At the rMS-RPBEl level, NaKSe [P4/nmm] shows a mean electron effective mass of 0.29 electron masses.
At the vdW-DF-cx level, InZn2 [C2/m] shows a density of states within about 0.2 eV of the Fermi level of 0.288 states/eV per atom.
According to BEEF-vdW, ordered GeS0.4Se0.6 [I4/mmm] (remark: doubtful: the gap is so narrow that the bands may be inverted) has a hole mass (harmonic mean over directions) of 0.073 m_e.
At the hybrid DFT (HSE06) level, NaAlAsH [P63mc] shows a lowest optical phonon at the zone centre (negative if imaginary) of 57.03 cm⁻¹.